Simulation summary

Crystal; Space group; Case; Functional; Remark; Energy of formation [eV/atom]
Sr4Ni4Sb3AsN2; P1; -; r2SCAN+rVV10; doubtful: it includes the strain energy of another functional's geometry; -0.71
Zr3HfTi2Ge2P; Amm2; -; HSE06 hybrid DFT; doubtful: it includes the strain energy of another functional's geometry; -1.01
Ni6AgBi; P4/mmm; -; DFT (PBEsol); -; 0.18
AgBrCl; Cm; 2D form, 1-layer slab; rVV10; -; -0.41